Crystal  Symmetry  Case  Functional  Remark  Result
Ba3ZrTi2O9  Pmm2  +1% uniaxial strain along [001]  PET-OMAD-S (machine-learned potential)  -  strain energy per atom 0.580 meV/atom; σ (uniaxial, tension positive) 1.353 GPa
Ni2AgSn  Fm-3m  +0.8% biaxial strain in the (111) plane  revPBE  doubtful: it includes the strain energy of another functional's geometry  strain energy per atom -1.166 meV/atom
BN  #187  +0.8% biaxial strain parallel to (0001)  GFN1-xTB (tight binding)  -  strain energy per atom 3.887 meV/atom; average in-plane stress (tensile positive) 8.245 GPa
R-Nb2O5  -  under uniaxial strain of +0.5% in the [010] direction  PBE  -  strain energy per atom 0.227 meV/atom; σ (uniaxial, tension positive) 1.024 GPa
InGaPAs  #6  under biaxial strain of +3% in the (100) plane, other dimensions fixed  r²SCAN  -  strain energy per atom 21.62 meV/atom; average in-plane stress (tensile positive) 4.484 GPa
SnSi4Ge11  #6  +2% biaxial strain parallel to (010)  GFN1-xTB (tight binding)  -  strain energy per atom 7.473 meV/atom; average in-plane stress (tensile positive) 2.465 GPa
In3GaN4  #6  +1% biaxial strain parallel to (001)  PBEsol  -  strain energy per atom 2.036 meV/atom; average in-plane stress (tensile positive) 2.370 GPa
Si4GeC3  #215  under uniaxial strain of +1% in the [111] direction  MACE-MPA-0 (machine-learned potential)  -  strain energy per atom 1.009 meV/atom; σ (uniaxial, tension positive) 2.543 GPa
PbSnSSe  Pmm2  +1.2% shear strain between [100] and [010]  PBEsol  doubtful  strain energy per atom 0.124 meV/atom; τ 0.137 GPa
ZrTiN2  P4/mmm  -0.5% uniaxial strain along [001]  PET-OMat-S (machine-learned potential)  -  strain energy per atom 0.374 meV/atom; σ (uniaxial, tension positive) -2.229 GPa
SnSiO4  #30  under +3.38% shear between [001] and [010]  rigid-ion Morse (force field)  -  strain energy per atom 3.426 meV/atom; τ 3.079 GPa
α-Sn2P2O7  -  -1% biaxial strain parallel to (001)  LDA  -  strain energy per atom 0.890 meV/atom; average in-plane stress (tensile positive) -1.018 GPa
NaLaZr2O6  #44  under biaxial strain of +3.6% in the (001) plane, other dimensions fixed  PBEsol  -  strain energy per atom 33.35 meV/atom; average in-plane stress (tensile positive) 10.36 GPa
Nb5Si3  #140  +1% biaxial strain parallel to (001)  CHGNet 0.3.0 (machine-learned potential)  -  strain energy per atom 1.247 meV/atom; average in-plane stress (tensile positive) 1.252 GPa
K2CO3  #194  under uniaxial strain of +3% in the [0001] direction  SevenNet-0+D3(BJ) (machine-learned potential)  -  strain energy per atom 0.822 meV/atom; σ (uniaxial, tension positive) 0.537 GPa
BiSbSe2Te  R3m  -2% uniaxial strain along [1-100]  PBE+D3(BJ)  -  strain energy per atom 2.188 meV/atom; σ (uniaxial, tension positive) -1.202 GPa